We ran PBEsol on SnPb<sub>4</sub>Si<sub>3</sub> [Amm2] and found that its V/N is 31 Å³/atom.